Simulation summary

unsupported (011) nanosheet comprising 8 cationic layers of orthorhombic Pca21-ZrO2, polar axis c, with 1 × (O²⁻ added on the positive face and O²⁻ taken off on the negative face) per 38 Å² cell
functional: HSE06 on r2SCAN+rVV10 geometries
remark: not checked against measurements; it may have no barrier to the lower form; only metastable; the k-mesh can miss a band edge
ionisation energy (polarization's positive face): 7.63 eV
ionisation energy (polarization's negative face): 6.05 eV
electron affinity (polarization's positive face): 3.05 eV
electron affinity (polarization's negative face): 1.47 eV
theoretical band gap (counting any surface states): 4.58 eV

bare Ru(0001), Al atom (bonded to 2 C and Cl, and to 3 Ru of the surface) of intact adsorbed AlMe2Cl, coverage 0.99 per nm²
functional: r2SCAN+rVV10
remark: at best metastable, as a reacted form is lower
bond length Al-C: 2.00 Å
bond length Al-Cl: 2.23 Å
shortest bond length Al-Ru (to the surface): 2.51 Å
longest bond length Al-Ru (to the surface): 2.62 Å
height above the adsorbate-free surface's top heavy atom: 2.0 Å

α-cristobalite SiO2(101) with 4.9 OCH3 per nm², butanethiol adsorbed, 1.63 nm² cell, gas at 10 Pa
functional: transition-state theory on rev-vdW-DF2//r2SCAN+rVV10
remark: not checked against measurements
log10 of the equilibrium fractional coverage by the intact molecule, ignoring reactions (250 °C): -9.8

a-InGaZnO (In:Ga:Zn = 1:1:4), Zn atom (with a share of the trapped electrons; neighbours O at 1.92 and 1.99 Å; nearest metal In at 2.63 Å; 1.77 Å from the defect) at an O vacancy holding one H (charge -1; as H on metal; the missing O was bonded to 1 In and 3 Zn; nearest metals Zn at 1.6 Å, Zn at 1.8 Å, In at 2.0 Å, Zn at 2.1 Å and Zn at 3.5 Å)
functional: r²SCAN
remark: not checked against measurements; a learned potential made the glass; it may ionize in a larger cell; metals trap two of the electrons, and in HSE06 such forms are almost never as stable as charge +1; without the cell's charged background, about 0.2 eV higher per unit of positive charge; with the core hole its sign may differ
initial-state Zn 1s binding-energy shift (relative to its element's mean in the defect-free film): 1.03 eV
initial-state Zn 1s binding-energy shift (relative to the same atom without the defect): 1.24 eV